Computed values

HSE06+D3 gives orthorhombic AgCsCl2 a net magnetization of 0.0 μB per atom. DFT-HSE06 gives ZnGeAs2 (P-4m2) a net magnetization of 0.0 μB per atom. rev-vdW-DF2 predicts that rhombohedral Sb2Te3 (R-3m) has a net magnetization of 0.0 μB per atom. DFT-HSE06 predicts that SrS (Pm-3m) has a net magnetization of 0.0 μB per atom. r²SCAN+rVV10 gives CLYC (YLiCs2Cl6) a net magnetization of 0.0 μB per atom. DFT-r2SCAN predicts that Pb2Cs2O3 (R3m) has a net magnetization of 0.0 μB per atom. rev-vdW-DF2 predicts that Pb2BaAs2 (R-3m) has a net magnetization of 0.0 μB per atom. DFT-r2SCAN gives In2MgS4 (I-4) a net magnetization of 0.0 μB per atom. DFT-r2SCAN predicts that Al2AcLaO6 (Fm-3m) has a net magnetization of 0.0 μB per atom. DFT-r2SCAN gives TiNb2Ga (P42/mmc) a net magnetization of 0.0 μB per atom. DFT-r2SCAN gives CaBe2Ge2 (P4/nmm) a net magnetization of 0.0 μB per atom. DFT-PBEsol gives Y2GeSbS2 (P-4m2) a net magnetization of 0.0 μB per atom. DFT-r2SCAN gives Th3Rh2B2N3 (I4/mmm) a net magnetization of 0.0 μB per atom. DFT-r2SCAN predicts that LuNi2B2C (I4/mmm) has a net magnetization of 0.0 μB per atom. DFT-r2SCAN predicts that PdNa2TeSe (Cmc2_1) has a net magnetization of 0.0 μB per atom. vdW-DF-cx gives Mg2SnCl6 (P-31m) a net magnetization of 0.0 μB per atom. DFT-r2SCAN predicts that CaPO3F (C2/m) has a net magnetization of 0.0 μB per atom. DFT-r2SCAN gives LiMo3Se3 (P63/m) a net magnetization of 0.0 μB per atom. DFT-r2SCAN gives Ca2PbSb2 (P-3m1) a net magnetization of 0.0 μB per atom. DFT-r2SCAN predicts that TiAlKO4 (I-4) has a net magnetization of 0.0 μB per atom. r²SCAN+rVV10 predicts that YAg2Hg (Pmmn) has a net magnetization of 0.0 μB per atom. DFT-PBEsol predicts that AlZn5 (P6_3/mmc) has a net magnetization of 0.0 μB per atom. DFT-r2SCAN gives TaCu3TeSe3 (R3m) a net magnetization of 0.0 μB per atom. r²SCAN+rVV10 gives KCl3 (Pnma) a net magnetization of 0.0 μB per atom.